First-principles data

Within vdW-DF2, benzenamine adsorbed on clean ZrN(100) (coverage 0.73 per nm², intact) is found to have a shortest N(adsorbate)-Zr(surface) bond length of 2.58 Å.